Simulation summary

| Compound | System | Method | Remark | Result |
|---|---|---|---|---|
| initially bare Mo(100), then modified (added Cl: 1.3 per nm²) | recoil ejection of MoCl from the surface, kick along the outward normal to the group MoCl as a whole with ligands that it shared with its neighbours, which has 9 Mo-Mo and 1 Cl-Mo bonds to the surface and whose Mo lies 2.11 Å below the highest atom, 0.79 nm² cell at 0 K, one trajectory after a recoil of 8.232 eV | r2SCAN molecular dynamics | - | ΔE_pot(t = 171.19 fs) 6.69 eV; ΔE_pot(t = 220.31 fs) 7.00 eV; ΔE_pot(t = 287.29 fs) 6.95 eV |
| clean amorphous InGaZnO4 after replacing O with 2 Br at 3.4 nm⁻² | recoil ejection of InBr from the surface, outward-normal kick to InBr (3× In-O, 2× In-Br surface bonds, In at −1.86 Å relative to the highest atom), 1.16 nm² cell area, 0 K, one trajectory, 8.879 eV recoil | r2SCAN molecular dynamics | a learned potential made the glass | ΔE_pot(t = 197.04 fs) 6.11 eV; ΔE_pot(t = 248.04 fs) 5.94 eV; ΔE_pot(t = 305.03 fs) 5.72 eV; ΔE_pot(t = 377.03 fs) 6.35 eV; ΔE_pot(t = 440.03 fs) 6.37 eV |
| reconstructed amorphous Al2O3 with F | one impact of a neutral 25 eV Ar atom, θ = 0° from the surface normal, impact parameter b = 1.32 Å (F, height 0.7 Å) and 1.45 Å (Al, depth 0.5 Å), T_slab = 0 K, depth = 0 at the topmost host atom, negative above | r2SCAN molecular dynamics | one trajectory, not a mean; a learned potential made the glass | ΔE_pot(t = 37 fs) 7.98 eV; ΔE_pot(t = 42.1 fs) 8.78 eV; ΔE_pot(t = 72.7 fs) 14.75 eV; ΔE_pot(t = 108.1 fs) 12.54 eV; ΔE_pot(t = 122.8 fs) 10.95 eV; ΔE_pot(t = 153.3 fs) 8.79 eV |
| WS2 monolayer | one impact of a neutral 15 eV Ar atom, θ = 0°, impact point 0.1 Å from the topmost atom, S, trajectory 0.10 Å from top-level S and 1.73 Å from W lying 1.6 Å beneath the top, T = 0 K, depth measured downward from the host's top atom, negative above it | r2SCAN molecular dynamics | one trajectory, not a mean | ΔE_pot(t = 1.3 fs) -0.01 eV; ΔE_pot(t = 8.9 fs) 0.10 eV; ΔE_pot(t = 16.7 fs) 1.11 eV; ΔE_pot(t = 25.1 fs) 5.58 eV; ΔE_pot(t = 29.4 fs) 7.77 eV; ΔE_pot(t = 58.5 fs) 8.99 eV |